DFT results

According to r2SCAN+SOC, Hf6C3N (C2) (remark: doubtful: it includes the strain energy of another functional's geometry) has an energy of formation of -1.09 eV/atom.
According to GGA-PBEsol, Sr3Ca5Ni2S12 (R32) has a volume of 21.2 Å³/atom.
According to HSE, Sc2FeGaC (P4/mmm) (remark: without LO-TO splitting) has a top optical phonon of 775 cm-1.
At the r²SCAN level, Pb2CuWO6 (C2/m) shows a largest spin moment on one atom of 0.704 μB.